Calculated properties

Crystal; Space group; System; Theory; E_form [eV atom⁻¹]; measured
MnNiGe; P-62m; -; r2SCAN; -0.33; -
HgTe; C2/c; -; r2SCAN; -0.14; HgTe (F-43m): formation enthalpy -7.6 kcal/mol (298 K)
Ca2AsF; Pmmn; -; r2SCAN; -2.42; -
Y3SiBi2; Cmcm; -; r2SCAN; -0.94; -
Fe2CoIr; P4/mmm; -; r2SCAN+rVV10; -0.17; -
Cs2Sn2Se2S3; P-43m; -; r2SCAN+rVV10; -0.87; -
merenskyite (PdTe2); -; -; PBE; -0.33; formation enthalpy -75.75 kJ/mol (298.15 K, solution calorimetry)
Li4BN2I; I41/amd; -; r2SCAN; -1.02; -
CdIn2S4; Fd-3m; -; PBE; -0.61; -
CsCuCd3Te4; C222; -; r2SCAN+rVV10; -0.57; -
TaMo2B3; Cmcm; -; PBE; -0.62; -
LiVO2; P63mc; -; r2SCAN+U; -2.44; -
HfGa4; Cmcm; -; PBE; -0.23; -
RbNaBe2F6; P21; -; r2SCAN; -3.33; -
PbSn2O5; C2/m; -; r2SCAN; -1.68; -
ScNbCo2Sb2; P-4m2; -; PBE; -0.62; -
LaWO3; R-3c; -; r2SCAN; -2.58; -
CuVF8; P2/c; -; r2SCAN+U; -2.32; -
La4NiPtSb4; P-6m2; -; r2SCAN; -1.29; -
Cr2ZrO8; P-3m1; without spin polarization; r2SCAN+rVV10; -2.29; -
Ba2AuBi6; Fm-3m; -; r2SCAN; -0.46; -
NaAu3Tl2As2; R3m; -; r2SCAN+rVV10; -0.16; -
Rb3BiCl6; Fm-3m; -; r2SCAN+rVV10; -1.83; -
Pa2Ru3Si; R-3m; -; r2SCAN; -0.72; -